Crystal, Space group, Functional, Result
RbBePaSe4, P21/m, r2SCAN+rVV10, barycentre of the filled part of the Se 4p band referenced to the valence band edge E_v -2.47 eV
Rb2Na3InI6, "C2/m, #12", r2SCAN+rVV10, barycentre of the filled part of the I 5p band referenced to the valence band edge E_v -1.77 eV